Computed values

| Formula | Symmetry | System | Method | Remark | Result |
|---|---|---|---|---|---|
| amorphous multicomponent oxide with In, Ga and Zn cations in a mole ratio of 2:1:1 | - | In atom (with a share of the trapped electrons; neighbours O at 2.03, 2.10 and 2.16 Å; nearest metal Zn at 2.67 Å; 1.83 Å from the defect) at an O vacancy (charge 0; the missing O was bonded to 3 In and 1 Zn; nearest metals Zn at 1.7 Å, In at 1.8 Å, In at 2.2 Å, In at 2.6 Å and Zn at 3.5 Å) | r2SCAN | a learned potential made the glass | Δn_s in the atomic sphere relative to the same atom without the defect 0.10 |
| α-quartz O2Si | #154 | hafnium–vacancy complex (HfSi–VO), defect charge -1, electron spin 1/2, point symmetry ~C1 | HSE06 | a lower, rearranged state exists | sum of Hf atomic spin populations 0.54 electrons; sum of O atomic spin populations 0.27 electrons; sum of Si atomic spin populations 0.19 electrons |
| otherwise clean 2×1-reconstructed Si(001) under an in-plane strain of −1.5% | - | reaction SiH2Cl* → SiHCl* + H* (decomposition of an adsorbed fragment; the group's H moves to a surface Si atom that is three or more bonds from its site, and its Si atom bonds to a surface Si atom that is two bonds from its site) at the two atoms of one dimer (Si-SiH2Cl and Si-Cl), surface supercell of 2.29 nm² | r2SCAN+rVV10 | - | zero-point energy correction to the activation energy -0.03 eV; ZPE contribution to the reaction energy ΔE 0.01 eV |
| H-transfer step from adsorbed CCHCCHO to the Ru(10-11) surface, CCHCCHO* → CCHCCO* + H* | - | - | rev-vdW-DF2 | not checked against measurements | reaction energy E_rxn, non-interacting separate adsorbates -0.08 eV |
| 5-atom Cu cluster on the Al(111) surface | - | minimum-energy configuration found, non-reacted with the surface | r2SCAN+rVV10 | this method missed its lab check | cluster binding energy per atom vs. separated adatoms on the surface (positive = bound) 0.54 eV; ΔE for detaching one adatom to infinite separation on the surface 0.76 eV; excess energy per atom relative to the bulk metal 0.51 eV; binding energy per atom relative to free atoms (positive = bound) 3.62 eV; energy cost of dividing into two surface-bound clusters with 3 and 2 atoms 0.94 eV |
| bixbyite In2O3 | Ia-3 | Li on In's site, in its lowest form at each charge | DD-r2SCAN | not checked against measurements | relaxation volume of the defect with charge 0 -3.0 Å3; (dE_f/dε_∥)_min over orientations, (001) biaxial strain, tension positive, q = 0 -26 meV/%; maximum dE_f/dε over defect orientations for biaxial tensile strain in the (001) plane, charge state 0 136 meV/%; dE_f/dε for uniaxial stress ∥ [110] (ε > 0 in tension, q = 0, min. over orientations) -9 meV/%; maximum ∂E_form/∂ε over orientations, uniaxial tension along [110] with lateral relaxation, charge state 0 101 meV/% |
| NH3 adsorbed on amorphous Al2O3 with 7.2 OH per nm² | - | coverage 0.90 per nm², intact | HSE06-D3//r2SCAN+rVV10 | not checked against measurements; one small patch, and a learned potential made the glass; the surface is metastable, as it has a lower form | adsorption energy (negative if bound) -1.18 eV |
| oxidation of the Si–Sn bond in the SiGeSn cluster model SiH3-SnH3 by H2O2 in aqueous solution | - | extra explicit H2O: 3, etchant: 1 mol/L, path: alternative to lowest found, mechanism: multistep oxidation | LC-ωPBE-D3(BJ)/SMD//B3LYP-D4 | this method missed its lab check | Gibbs free energy barrier at 25 °C (largest rise from the reactants or any preceding minimum) 151.8 kJ/mol |